crystal	symmetry	case	theory	remark	γ_surf [J m⁻²]
BaCuTe2	P4/nmm	(113) surface	r2SCAN	-	0.3
trigonal BaO₉Sn₄ (02-21)	P321, No. 150	-	r2SCAN	may be polar	0.9
HgPo	Fm-3m	(311) surface	r2SCAN	-	0.2
Hf2Pd3Zn	P4mm	(110) surface	r2SCAN	-	1.6
NiGaCrO4	P4122	(111) surface	r²SCAN+U	-	2.0
orthorhombic NaS₃Tl (111)	Cmc2₁, No. 36	-	r²SCAN+rVV10	-	0.3
monoclinic Bi₄O₄Se₃ (010)	Cm, No. 8	-	r2SCAN	-	0.5
hexagonal HfReSi (10-11)	P-62m, No. 189	-	r2SCAN	-	3.0
cubic Au₄O₄STe (210)	P2₁3, No. 198	-	r2SCAN	-	0.1
monoclinic Ba₂ClP₇ (111)	P2₁/m, No. 11	-	r2SCAN	-	0.3
hexagonal AgAsBa (11-24)	P6₃/mmc, No. 194	-	r2SCAN	-	0.7
orthorhombic Ca₇O₂Sb₃ (010)	Cmmm, No. 65	-	r²SCAN+rVV10	-	0.3
tetragonal Mg₄SeTe₃ (201)	P-4m2, No. 115	-	r2SCAN	-	0.5
orthorhombic BCV₂ (010)	Cmcm, No. 63	-	r2SCAN	-	2.3
monoclinic Pd₂Th₅ (201)	C2/c, No. 15	-	r2SCAN	-	1.2
tetragonal AsTa (103)	I4₁md, No. 109	-	r2SCAN	-	1.9
tetragonal CdCu₆Fe₂S₁₂Sn₃ (105)	I-4, No. 82	-	r2SCAN	may be polar	0.5
orthorhombic Ba₂KO (001)	Cmme, No. 67	-	r²SCAN+rVV10	-	0.2
irarsite (IrAsS)	P213	(100) surface	r²SCAN+rVV10	-	1.8
tetragonal AgGaTe₃Zn (105)	I-42d, No. 122	-	r2SCAN	perhaps lowered by a distortion	0.3
monoclinic Ba₈HRh₂ (20-1)	C2/m, No. 12	-	r²SCAN+rVV10	-	0.4
tetragonal CaIr₂Zr₂ (001)	I4/mmm, No. 139	-	r2SCAN	-	1.3
orthorhombic AsGaS₃ (110)	Cmc2₁, No. 36	-	r²SCAN+rVV10	-	0.3
C49 TiSi2	Cmcm	(130) surface	r2SCAN	-	1.7
orthorhombic HgMg₂ (013)	Pnma, No. 62	-	r²SCAN+rVV10	-	0.8
orthorhombic CdN₂Si (010)	Pna2₁, No. 33	-	r²SCAN+rVV10	-	2.2
orthorhombic Ni₂W (110)	Immm, No. 71	no spin	r2SCAN	-	2.6
rhombohedral HgS₂Zn (01-15)	R3m, No. 160	-	r2SCAN	may be polar	0.4
Mn2CoAl2B2	Cmmm	(010) surface	r2SCAN	-	1.9
orthorhombic AlCTa₃ (131)	Cmcm, No. 63	-	r2SCAN	-	2.8
tetragonal BiGd₂O₂ (101)	I4/mmm, No. 139	-	r2SCAN	-	0.8
orthorhombic CsCuHfSe₃ (001)	Cmcm, No. 63	-	r2SCAN	-	0.4